Formula, Space group, Case, Method, Remark, Surface energy [J/m²], observed
(100)-oriented YZnAsO surface, P4/nmm, d_slab = 4.0 Å, DFT (PBE), -, 0.67, -
(001)-oriented WTiO4 surface, P2_1/c, d_slab = 5.0 Å, DFT (r2SCAN), doubtful: it includes the strain energy of another functional's geometry, 1.10, -
CdZnS2, P63mc, "(10-10) surface, 10.4 Å film", DFT (PBE), -, 0.40, -
(100)-oriented PdNi3 surface, Pmmn, d_slab = 4.1 Å, PET-OMat-S (machine-learned potential), -, 1.66, -
(11-20)-oriented rhombohedral aluminum carbide surface, R-3m, d_slab = 6.6 Å, DFT (r2SCAN), -, 1.98, -
(11-20)-oriented TiTaC2 surface, R-3m, d_slab = 4.6 Å, PET-OMat-S (machine-learned potential), -, 3.44, -
(010)-oriented FePdNi surface, Imm2, d_slab = 8.8 Å, DFT (LDA), doubtful: it includes the strain energy of another functional's geometry, 2.71, -
(010)-oriented Co3NiCu surface, Imm2, d_slab = 5.3 Å, EAM (force field), -, 1.93, -
(110)-oriented c-boron nitride surface, -, d_slab = 11.5 Å, DFT (r2SCAN), -, 2.98, -
(010)-oriented ordered Sc0.5In0.5N surface, C2/m, d_slab = 4.9 Å, SevenNet-l3i5 (machine-learned potential), -, 1.91, -
(10-10)-oriented 6H-zinc sulfide surface, P6_3mc, d_slab = 7.6 Å, PET-OMat-S (machine-learned potential), -, 0.73, -
(110)-oriented rock-salt hafnium carbide surface, Fm-3m, d_slab = 6.5 Å, PET-OMat-S (machine-learned potential), -, 3.28, "HfC (phase not stated): mean surface energy 1.825 J/m² (1773 K, multiphase equilibrium)"
copper monotelluride (CuTe), Fm-3m, "(110)-oriented surface, d_slab = 9.5 Å", PBE+D3(BJ), -, 0.89, -
Zr3CN, R-3, "(0001) surface, 5.3 Å film", PET-OMat-S (machine-learned potential), -, 2.64, -
(0001)-oriented ε-iron surface, -, d_slab = 5.7 Å, DFT (LDA), doubtful, 3.47, "Fe (α (bcc), Im-3m): mean surface energy 2.2 J/m²"
(100)-oriented Cr3B4 surface, Immm, d_slab = 5.8 Å, DFT (PBE), doubtful, 3.59, -
Te5Se, C2, "(100) surface, 17.5 Å film", DFT (PBE), -, 0.40, -
(11-20)-oriented Al4C2Si surface, R-3m, d_slab = 3.6 Å, vdW-DF-cx, doubtful: it includes the strain energy of another functional's geometry, 1.52, -
(001)-oriented W2MoSi4Ge2 surface, C2, d_slab = 20.1 Å, DFT (PBEsol), doubtful: it includes the strain energy of another functional's geometry, 1.73, -
(010)-oriented Ag2CuAl surface, Cm, d_slab = 8.9 Å, DFT (LDA), doubtful: it includes the strain energy of another functional's geometry, 1.68, -
ZrSi2, Fddd, "(110) surface, 11.0 Å film", DFT (PBE), -, 1.97, -
(100)-oriented LaSbOSe2 surface, P4/nmm, d_slab = 8.1 Å, MACE-MPA-0 (machine-learned potential), -, 0.40, -
(10-10)-oriented alpha-scandium surface, -, d_slab = 11.5 Å, SevenNet-l3i5 (machine-learned potential), -, 1.21, -
RhPt, R-3m, "(11-20) surface, 6.8 Å film", DFT (PBEsol), -, 2.49, -
Ge2BiSbTe5, Cm, "(010) surface, 12.3 Å film", RPBE, doubtful: it includes the strain energy of another functional's geometry, 0.01, -
(100)-oriented MoSi2-type FeAl2 surface, -, d_slab = 4.5 Å, MACE-MPA-0 (machine-learned potential), -, 2.03, -
(100)-oriented PdNiGe2 surface, Pmn2_1, d_slab = 5.3 Å, SevenNet-l3i5 (machine-learned potential), -, 0.99, -
(110)-oriented rock-salt sodium bromide surface, -, d_slab = 4.2 Å, DFT (r2SCAN), doubtful: it includes the strain energy of another functional's geometry, 0.28, "NaBr (Fm-3m): surface energy 0.178 J/m² ((001) face, extrapolated to 0 K, cleavage or contact angle)"
In2GaSb2As, Cm, "(010) surface, 6.7 Å film", DFT (PBEsol), doubtful: it includes the strain energy of another functional's geometry, 0.55, -
ScInGaN3, P3m1, "(11-20) surface, 9.5 Å film", DFT (PBE), doubtful: it includes the strain energy of another functional's geometry, 1.67, -
PdNiSi, P3m1, "(11-20) surface, 7.9 Å film", DFT (LDA), doubtful: it includes the strain energy of another functional's geometry, 1.92, -
(11-20)-oriented ordered Cd0.5Hg0.5S0.5Te0.5 surface, R3m, d_slab = 8.7 Å, PBE+D3, doubtful: it includes the strain energy of another functional's geometry, 0.27, -